DFT results

compound	space group	system	functional	remark	result	expt.
trigonal Ag2 La1 Mg1 Zn2	P-3m1	-	HSE06	without LO-TO splitting	highest optical phonon frequency at Γ 199 cm^-1	-
wurtzite BeTe	-	biaxial ε∥ = +1.5%, (11-20) plane	PET-OMat-S (machine-learned potential)	-	atomic volume 23.3 Å³ per atom	-
Sc9HfZr2	Immm	-	HSE06	-	ΔEf 0.08 eV atom⁻¹	-
tetragonal Al1 Sb1	P4_2/mnm	-	GLLB-SC	-	calculated minimum direct band gap 1.745 eV	Al1 Sb1 (F-43m): smallest direct gap 2.22 eV (single crystal, 300 K, p-type, electroreflectance)